DFT results

SiO₂/Si₀.₇₅Ge₀.₂₅(001) interface with the Si₀.₇₅Ge₀.₂₅ strained to Si, Si dangling bond (backed by two Si and one Ge, a centre of the Pb family) near the interface, 0.9 Å into the Si0.75Ge0.25 from interface 1, total charge 0, reaction: Si-H + H2S → Si-SH + H2 | HISS (remark: one path at one site in one model; the products have a lower arrangement; not checked against measurements) | EFS relative to isolated neutral passivated site + H₂S(g) 1.05 eV